transition-state theory on r2SCAN+rVV10 run on clean W(110), reaction C6H5* + H2O → C6H6 + OH* at a full inhibitor layer of C6H6 (bound by C6H6 → C6H5* + ½ H2; 2.7 per nm²), 1.48 nm² cell, gas at 10 Pa (remark: this method missed its lab check on layers' densities and losses) finished: base-10 logarithm of the reverse rate coefficient in s⁻¹ at 250 °C = 8.3, Arrhenius activation energy for product desorption into the gas phase at 250 °C = 1.47 eV, log10 of the pre-exponential factor for product desorption in s⁻¹ at 250 °C = 17.7, log10 of the rate coefficient for desorption of the gaseous product in s⁻¹ at 250 °C = 3.6, log10 γ (γ = reaction probability per collision) at 250 °C = -6.0
rev-vdW-DF2//r2SCAN+rVV10 run on amorphous MoO3 with 4.1 OH per nm² (a model of molybdenum's native oxide), carrying the product of O-H* + Mo(NMe2)4 → O-Mo(NMe2)3* + HNMe2, reaction Mo(NMe2)3* + H2 → MoH(NMe2)2* + HNMe2, 1.46 nm² cell (remark: not checked against measurements; its electronic state is in doubt; one patch of a glass that a learned potential made; the precursor's own reaction is doubtful) finished: reaction energy from the separated reactants to the adsorbed products = -0.10 eV
transition-state theory on rev-vdW-DF2//r2SCAN+rVV10 run on bare Cu(111), reaction C8H18O3P* + H2O → OctPO3H2 + OH* at a full inhibitor layer of octylphosphonic acid (bound by OctPO3H2 → PC8H18O3* + ½ H2; 5.4 per nm²), 1.48 nm² cell, gas at 10 Pa (remark: r2SCAN+rVV10 missed its lab check on layers' densities and losses; a higher saddle may lie on the way; an unconfirmed saddle; includes a rearrangement of the surface; other bonds change too; with estimated vibrations) finished: Arrhenius parameter Ea for the rate constant from the adsorbed state at 250 °C = 0.48 eV, log k (base 10, k in s⁻¹) for the surface reaction from the adsorbed state at 250 °C = 7.9
transition-state theory on optB88-vdW//r2SCAN+rVV10 run on clean Mo(110), reaction [C4H9S]* + Si(NCO)4 → NCO* + [C4H9S]Si(NCO)3 at a full inhibitor layer of butanethiol (bound by BuSH → C4H9S* + ½ H2; 5.9 per nm²), less one molecule per cell,, 1.54 nm² cell, gas at 10 Pa (remark: not checked against measurements; from a constrained structure, not a true saddle; the top may be a constrained point on the way into the layer; with estimated vibrations) finished: log k (base 10, k in s⁻¹) for the surface reaction from the adsorbed state at 250 °C = -5.3